Task: estimate the RPBE//rev-vdW-DF2 result for the surface reaction CCHC(CC)CHCHCC_ads → CCHCCHCHCC_ads + C2_ads on Ru(0001) with an O precoverage of 7.9 × 10¹⁴ atoms/cm² (simulation cell of 1.02 nm² in the surface plane) (remark: the layer rearranges into a higher form than its reference, and a lower one may exist).
Answer: E_a from the adsorbed reactant 1.45 eV, reverse reaction barrier with respect to separately adsorbed products 0.62 eV and coverage-induced shift of the transition-state energy from its clean-surface value, both relative to the gas phase 3.47 eV

Task: estimate the r2SCAN+rVV10//rev-vdW-DF2 result for cyclo[C(CHC)CHCHCHCHCH]_ads → cyclo[C(CC)CHCHCHCHCH]_ads + H_ads at the molybdenum (111) surface (remark: the same calculation in rev-vdW-DF2 missed its lab check).
Answer: E_a from the adsorbed reactant 0.95 eV

Q: What does rev-vdW-DF2 give for the reaction CHCCHCHCHC* → CHCCH* + CHCHC* on Rh(211) (remark: this method missed its lab check)?
A: The E_a from the adsorbed reactant is 1.32 eV.